Computed values

Within r2SCAN, FeS (Fmmm) is found to have an E_form of -0.55 eV atom⁻¹. Experiment gives FeS (pyrrhotite-α) a formation enthalpy of -100 kJ/mol (298 K).
Co9Si (R-3m, rhombohedral) was studied in r²SCAN, by a search for non-collinear orders, where its total magnetization from a noncollinear calculation equals 16.27 μB per formula unit.
Within r2SCAN, GdO4Ru (P-1, triclinic) is found to have a largest atomic magnetic moment of 6.86 μB, a Js of 0.55 T and an energetic preference for ferromagnetism over the lowest-lying alternative ordering of -75 meV per magnetic atom.
Within r2SCAN, Ba2AgC (Pbam) is found to have a crystal density of 4.54 g/cm3, a signed distance to the hull of all other phases (positive above) of 114 meV per atom, an E_coh of 3.72 eV atom⁻¹ and a density of states at the Fermi energy of 0.81 per eV per atom.
Within r²SCAN+rVV10, O7Ta2Zr (Pnma, orthorhombic) is found to have a volume of 11.6 Å^3/atom.
Ga2O3Zr (P-31m, trigonal) was studied in r2SCAN, where its E_form equals -2.22 eV atom⁻¹.
As3Nb4 (Cmcm, orthorhombic) was studied in r2SCAN, where its crystal density equals 8.08 g/cm3, its signed distance to the hull of all other phases (positive above) equals 24 meV per atom, its E_coh equals 5.61 eV atom⁻¹ and its density of states at the Fermi energy equals 0.50 per eV per atom.
Ca3Al2As4 (C2/c) was studied in HSE06, where its computed VBM–CBM gap equals 1.69 eV.
As3Mn2NaSr2 (Cmcm, orthorhombic) was studied in r2SCAN, where its computed VBM–CBM gap equals 0.97 eV.
A (210)-oriented surface of NbSiZr (Pnma, orthorhombic) was studied in r2SCAN, where its γ_surf equals 2.13 J/m2.
Within r2SCAN, a (110)-oriented surface of Mo2SiTi (P42/mmc, tetragonal) is found to have a γ_surf of 2.94 J/m2.
Ba2Ca2Sb2O (I4/mmm) was studied in diffusion Monte Carlo on cohesion (with LDA's fixed nodes), where its diffusion Monte Carlo cohesive energy equals 3.99 eV atom⁻¹.
Within r2SCAN, the (11-26) surface of NiAl2SiO6 (R3) (remark: may be polar) is found to have a γ_surf of 1.88 J/m2.
Within r²SCAN+rVV10, Mg3PSb (R3m, rhombohedral) is found to have a net spin moment of 0.00 μ_B/atom.
Ba3La2Sb4 (R3, rhombohedral) was studied in r2SCAN, where its volume equals 39.1 Å^3/atom.
Fe2O5Sr (C2/m, monoclinic) was studied in r²SCAN+U, where its volume equals 12.2 Å^3/atom.
Cr3Si5Zr2 (P63/mmc, hexagonal) was studied in r2SCAN, where its volume equals 16.1 Å^3/atom.
A (201)-oriented surface of B6Mg3O14Zr (Cm, monoclinic) was studied in r2SCAN, where its γ_surf equals 1.25 J/m2.
NiPd5 (P-3m1, trigonal) was studied in r2SCAN, where its volume equals 14.4 Å^3/atom.
AlTcTi2 (Fm-3m, cubic) was studied in r2SCAN, where its net spin moment equals 0.00 μ_B/atom.
Within r²SCAN+U, Cu4O10Si3 (I41/amd, tetragonal) is found to have a computed VBM–CBM gap of 2.39 eV.
A (111)-oriented surface of Fe4ScZr (F-43m, cubic) was studied in r2SCAN, where its γ_surf equals 2.26 J/m2.
Within r2SCAN, AgNbO4Sr (Cmme, orthorhombic) is found to have an E_form of -2.45 eV atom⁻¹.
Ba8S2Se5 (I4/mmm, tetragonal) was studied in SCAN, where its E_form equals -2.18 eV atom⁻¹.
CoO4Sr2Zn (P3121, trigonal) was studied in r²SCAN+U, where its largest atomic magnetic moment equals 2.41 μB, its Js equals 0.00 T and its energetic preference for ferromagnetism over the lowest-lying alternative ordering equals -3 meV per magnetic atom.
MoCrP2 (P-6m2) was studied in r2SCAN, where its net spin moment equals 0.00 μ_B/atom.
ZrNbWN5 (P21/c) was studied in r2SCAN, where its crystal density equals 6.90 g/cm3 and its E_coh equals 6.57 eV atom⁻¹.
Within r2SCAN, AlIn2N2 (R-3m, rhombohedral) is found to have an E_form of -0.48 eV atom⁻¹.
ScFe2Si2 (Pbcm) was studied in r2SCAN, where its compression modulus equals 147 GPa.
Within r²SCAN+rVV10, P5ScTi4 (R-3m, rhombohedral) is found to have a net spin moment of 0.00 μ_B/atom.
Within r2SCAN, GePt2Ti (Fm-3m, cubic) is found to have a volume of 15.6 Å^3/atom.
AlGa2Ho4Si2 (C2/m, monoclinic) was studied in r2SCAN, where its crystal density equals 7.63 g/cm3, its signed distance to the hull of all other phases (positive above) equals 35 meV per atom and its density of states at the Fermi energy equals 0.48 per eV per atom.